compound & space group & system & method & remark & result & expt. \\
\hline
NbW2MoSe8 & P-6m2 & on the lattice of NbW2MoS8 & r²SCAN+rVV10 & - & density of electronic states g(E) within roughly 0.4 eV on either side of the Fermi level 0.211 states/eV per atom & - \\
ordered Ta$_{0.5}$Nb$_{0.5}$MoAl$_{6}$ & Pmmm & - & DFT (PBEsol) & - & density of electronic states g(E) within roughly 0.4 eV on either side of the Fermi level 0.407 states/eV per atom & - \\
Sn$_{3}$As$_{4}$ & P6$_{3}$/m & - & DFT (PBEsol) & - & density of electronic states g(E) within roughly 0.4 eV on either side of the Fermi level 0.302 states/eV per atom & - \\
Nb$_{2}$MoReS$_{8}$ & Pmm2 & -0.8% uniaxial strain along [100] & DFT-LDA & - & density of electronic states g(E) within roughly 0.4 eV on either side of the Fermi level 0.248 states/eV per atom & - \\
IrPt2Ni5Si8 & Pm & -2.4% biaxial strain in the (001) plane & r²SCAN+rVV10 & - & density of electronic states g(E) within roughly 0.4 eV on either side of the Fermi level 0.242 states/eV per atom; total energy per atom referenced to zero strain 18.80 meV atom⁻¹; average in-plane stress (tensile positive) -10.01 GPa & - \\
Co$_{3}$PdSi$_{8}$ & Cmmm & on the lattice of Co3NiSi8 & DFT (PBE) & - & density of electronic states g(E) within roughly 0.4 eV on either side of the Fermi level 0.253 states/eV per atom & - \\
HfZr$_{2}$NbO$_{8}$ & Pmm2 & - & SCAN & doubtful & density of electronic states g(E) within roughly 0.4 eV on either side of the Fermi level 0.254 states/eV per atom & - \\
TaSSe & P63mc & - & DFT (PBE) & doubtful & density of electronic states g(E) within roughly 0.4 eV on either side of the Fermi level 0.634 states/eV per atom & - \\
Ti$_{3}$Nb$_{2}$WN$_{6}$ & Cmmm & - & DFT (PBE) & - & density of electronic states g(E) within roughly 0.4 eV on either side of the Fermi level 0.490 states/eV per atom & - \\
LiMg$_{14}$Sn & Amm2 & - & LAK & - & density of electronic states g(E) within roughly 0.4 eV on either side of the Fermi level 0.338 states/eV per atom & - \\
Ta$_{2}$CrC$_{2}$ & R$\bar{3}$m & spins alternating (0001) planes & DFT (PBEsol) & - & density of electronic states g(E) within roughly 0.4 eV on either side of the Fermi level 0.561 states/eV per atom; largest single-site spin moment (m$_{max}$) 1.468 μ_B; total energy with respect to the ferromagnetically initialized calculation -6.81 meV per Cr atom & - \\
Si$_{7}$C & C2/m & +0.75% biaxial strain in the (001) plane & GFN1-xTB (tight binding) & - & density of electronic states g(E) within roughly 0.4 eV on either side of the Fermi level 0.120 states/eV per atom & - \\
Fe$_{5}$Co$_{3}$B$_{4}$ & Cm & -2.4% biaxial strain in the (010) plane, other dimensions held & DFT-LDA & doubtful & density of electronic states g(E) within roughly 0.4 eV on either side of the Fermi level 1.024 states/eV per atom & - \\
SnCuS2 & P4mm & at 2 GPa & r²SCAN+rVV10 & - & density of electronic states g(E) within roughly 0.4 eV on either side of the Fermi level 0.328 states/eV per atom & - \\
HfTa$_{2}$WC$_{4}$ & R3m & - & DFT (r2SCAN) & - & density of electronic states g(E) within roughly 0.4 eV on either side of the Fermi level 0.289 states/eV per atom & - \\
BaCuFeAs2 & F222 & - & DFT (PBE) & - & density of electronic states g(E) within roughly 0.4 eV on either side of the Fermi level 0.434 states/eV per atom; largest single-site spin moment (m$_{max}$) 2.672 μ_B & - \\
TiW$_{2}$MoS$_{8}$ & P3m1 & - & PBE+D3(BJ) & - & density of electronic states g(E) within roughly 0.4 eV on either side of the Fermi level 0.134 states/eV per atom & - \\
HfZr$_{4}$TiN$_{6}$ & Cm & -2.4% biaxial strain in the (100) plane & DFT (PBEsol) & - & density of electronic states g(E) within roughly 0.4 eV on either side of the Fermi level 0.293 states/eV per atom & - \\
WSe$_{3}$ (tungsten triselenide) & P6/mmm & - & PBE+D3(BJ) & - & density of electronic states g(E) within roughly 0.4 eV on either side of the Fermi level 0.732 states/eV per atom; energy relative to the P4/ncc phase 285.7 meV atom⁻¹ & - \\
Pb3HfNb2O9 & Cmmm & -3% biaxial strain in the (001) plane & DFT (PBEsol) & - & density of electronic states g(E) within roughly 0.4 eV on either side of the Fermi level 0.300 states/eV per atom; total energy per atom referenced to zero strain 33.61 meV atom⁻¹; average in-plane stress (tensile positive) -14.03 GPa & - \\
Zr$_{7}$Co$_{6}$ & R$\bar{3}$m & - & DFT (PBEsol) & - & density of electronic states g(E) within roughly 0.4 eV on either side of the Fermi level 0.985 states/eV per atom & - \\
TiCo$_{2}$ & P6$_{3}$/mmc & - & DFT (PBEsol) & - & density of electronic states g(E) within roughly 0.4 eV on either side of the Fermi level 1.377 states/eV per atom; spin polarization near E$_{F}$ -10.54 %; largest single-site spin moment (m$_{max}$) 0.587 μ_B & - \\
Sn$_{2}$CGe & P3m1 & - & DFT (PBE) & - & density of electronic states g(E) within roughly 0.4 eV on either side of the Fermi level 0.184 states/eV per atom & - \\
Ta$_{3}$WSi$_{2}$ & C2 & +2.4% shear strain between [001] and [010] & DFT-LDA & - & density of electronic states g(E) within roughly 0.4 eV on either side of the Fermi level 0.636 states/eV per atom & - \\
RbTeSeO$_{6}$ & Imma & on the lattice of CsTeSeO6 & DFT (r2SCAN) & - & density of electronic states g(E) within roughly 0.4 eV on either side of the Fermi level 0.086 states/eV per atom & - \\
V2NbMoO8 & Cmmm & +0.8% uniaxial strain along [001] & DFT (PBEsol) & - & density of electronic states g(E) within roughly 0.4 eV on either side of the Fermi level 0.515 states/eV per atom; spin polarization near E$_{F}$ 44.04 %; largest single-site spin moment (m$_{max}$) 1.313 μ_B; total energy per atom referenced to zero strain 0.465 meV atom⁻¹; σ (uniaxial, tension positive) 2.063 GPa & - \\
YAl$_{3}$B$_{2}$N$_{6}$ & P3m1 & - & DFT (PBEsol) & - & density of electronic states g(E) within roughly 0.4 eV on either side of the Fermi level 0.393 states/eV per atom & - \\
CaHfAu$_{10}$ & P6/mmm & - & revTPSS & - & density of electronic states g(E) within roughly 0.4 eV on either side of the Fermi level 0.469 states/eV per atom & - \\
Hf4AuCuAl6 & C2/m & +0.5% biaxial strain in the (001) plane & DFT-LDA & - & density of electronic states g(E) within roughly 0.4 eV on either side of the Fermi level 0.655 states/eV per atom & - \\
hexagonal manganese antimonide & - & spins alternating (10-10) planes & DFT (PBEsol) & - & density of electronic states g(E) within roughly 0.4 eV on either side of the Fermi level 0.748 states/eV per atom; largest single-site spin moment (m$_{max}$) 3.076 μ_B & MnSb (P63/mmc): ordered moment = 3.3 μB (powder, for Mn, 293 K, form factor extrapolated to H = 0, neutron diffraction) \\
Cu$_{2}$CoAl & P$\bar{3}$m1 & +1.5% uniaxial strain along [0001], other dimensions held & DFT (PBEsol) & - & density of electronic states g(E) within roughly 0.4 eV on either side of the Fermi level 0.711 states/eV per atom; largest single-site spin moment (m$_{max}$) 1.767 μ_B & - \\
indium antimonide-IV & Cmcm & +0.8% uniaxial strain along [001] & DFT (PBEsol) & - & density of electronic states g(E) within roughly 0.4 eV on either side of the Fermi level 0.379 states/eV per atom; total energy per atom referenced to zero strain 0.380 meV atom⁻¹; σ (uniaxial, tension positive) 0.487 GPa & - \\